According to PET-OMat-S (machine-learned potential), the (001) surface of Ta2NbC3 (space group Immm) (19.0 Å film) has a surface energy of 2.91 J/m².
At the PBE level, AuCuHgI4 (space group P222) shows a volume of 37.1 Å³ per atom.
According to optB86b-vdW, the (001) surface of TiNbN2 (space group I41/amd) (10.7 Å film) (remark: doubtful: it includes the strain energy of another functional's geometry) has a surface energy of 1.60 J/m².
At the PBEsol level, N at the C position (N_{C}) in Hf2CH (space group R-3m) (1 in 7) shows a density of states within about 0.4 eV of the Fermi level of 0.446 states/eV per atom.
According to PET-MAD-S 1.6 (machine-learned potential), PdSbTe (space group P213) has a formation energy of -0.37 eV per atom.
According to r2SCAN, ordered Al0.75In0.25N (space group Cm) has a lattice constant a of 11.77 Å, a lattice constant b of 3.202 Å, a lattice constant c of 5.574 Å, a density of 4.501 g/cm³, a mean distance to the nearest neighbour of 1.917 Å and a β of the conventional cell of 117.8 °.
According to PBEsol, GeO4Ti (space group Cmmm) (remark: doubtful) has a mean electronic relative permittivity of 5.980 and a long-wavelength refractive index (mean over directions) of 2.445.
According to PBE+D3(BJ), neutral Cu at an interstitial site (Cu_{i}) in ordered WS1.5Te0.5 (space group P3m1) (24-atom cell) (remark: doubtful) has a net spin moment of the cell of 0.237 μB and a largest spin moment on one atom of 0.058 μB.
According to HSE06, Ge2Sc2Se5 (space group P-3m1) has a theoretical smallest direct gap of 1.198 eV.
According to PBE, Mg at the Ga position (Mg_{Ga}) (site 3 of 4) in ordered AgGaS1.5Te0.25Se0.25 (space group P1) (25% Mg) has a lattice constant a of 6.851 Å, a lattice constant b of 6.973 Å, a lattice constant c of 8.333 Å, a mean distance from the doped site to its 4 nearest neighbours of 2.481 Å and a change in volume per atom of 1.280 %.
At the PBEsol level, tetratantalum hafnium pentacarbide (HfTa4C5) (space group C2/m) shows a density of states within about 0.2 eV of the Fermi level of 0.269 states/eV per atom.
At the PBE level, a free-standing 2D crystal of Nb2PdS6 shows a density of states within about 0.4 eV of the Fermi level of 0.168 states/eV per atom.